Computed values

[r²SCAN] YPdAu [Cmcm], (130) surface: γ_surf = 1.03 J/m2
[r2SCAN+rVV10] KTeF5 [Pbcm], (100) surface: γ_surf = 0.25 J/m2